Calculated properties

Formula	Space group	Theory	μn (directional avg., T = 300 K) [cm²/Vs]	Longitudinal electron mobility (parallel to stress, 300 K) [cm²/Vs]	Electron mobility μe at room temperature averaged over directions normal to the stress axis [cm²/Vs]
ordered Sc₀.₂₅In₀.₅Al₀.₂₅N	Cmmm	PBEsol on HSE06 bands + SOC	644.0	650.3	640.9